Computed values

InGaZnO₄ (IGZO) in P2/m, no. 10, Al_Ga-V_Zn pair, Ga and Zn ordered in rows, charge -2, C1 symmetry, local vibrational mode: the only one found about its light atoms, mainly a stretch of O-Al
functional: HSE06 at r2SCAN's lattice
remark: its lab check passed, but had no case like this
mode frequency (harmonic): 799 cm^-1

t-phase Hf₀.₅Zr₀.₅O₂ (P42/nmc) with 6.25% Gd (cation-site basis) and 1.56% compensating O vacancies (O-site basis), epitaxially strained to the (111) plane of the polar phase at -2% biaxial strain, in its own lowest-energy orientation, single Hf₁₅Zr₁₅Gd₂O₆₃ SQS
functional: PBEsol
remark: not checked against measurements; the tetragonal cell is distorted, and is tetragonal only on average
shortest edge length of the pseudo-cubic unit cell: 5.085 Å
intermediate pseudocubic lattice parameter: 5.111 Å
long-axis lattice parameter of the pseudocubic cell: 5.202 Å